DFT results

Fe4 O11 Sr4 in Cmmm; r2SCAN+U; bulk modulus K: 150 GPa